Gd2Pd4PtHg (space group Pmmm)
functional: r2SCAN
cell volume per atom: 18.2 A^3/atom

Ra3Dy4O9 (space group R32)
functional: r2SCAN
cell volume per atom: 17.5 A^3/atom

KLuCo2O5 (space group P4/mmm)
functional: r2SCAN+U
cell volume per atom: 11.9 A^3/atom

ZrWI7 (space group Cm)
functional: r2SCAN+rVV10
cell volume per atom: 39.3 A^3/atom